First-principles data

- RbK3(SeO4)2 (P-3m1): r2SCAN nearest-neighbour Se–O distance 1.63 Å, nearest-neighbour K–O distance 2.49 Å, nearest-neighbour Rb–O distance 2.73 Å
- LaCu4Au (F-43m): r2SCAN average volume per atom 15.8 Å^3/atom